DFT results

When C15H9F5N2O2 [P-1] is calculated with r2SCAN+rVV10, the formation energy per atom is -0.44 eV atom⁻¹.
We ran r2SCAN+rVV10 on MoTa4Se9S [R3m] and found that its dNN(Ta–S) is 2.48 Å, its dNN(Mo–Se) is 2.55 Å and its dNN(Ta–Se) is 2.59 Å.
We ran r2SCAN on Ga2Ti2Y [I4/mmm] and found that its main component Vzz of the EFG tensor at Y is -2.44 ×10²¹ V/m², its η of the EFG at Y is 0.00, its main component Vzz of the EFG tensor at Ti is -1.45 ×10²¹ V/m², its η of the EFG at Ti is 0.00, its magnitude of the Ti quadrupole coupling constant is 8.69 MHz and its highest Ti NQR frequency is 1.86 MHz.
We ran r2SCAN on L21 SnHfNi2 and found that its Ni 3d contribution to N(EF) in states per eV per Ni atom is 0.49, its Hf 5d contribution to N(EF) in states per eV per Hf atom is 0.55, its Sn 5s contribution to N(EF) in states per eV per Sn atom is 0.015 and its Sn 5p contribution to N(EF) in states per eV per Sn atom is 0.20.